Simulation summary

Calculations on GeO (space group I4/m) with r2SCAN yield a calculated band-gap energy of 1.8 eV.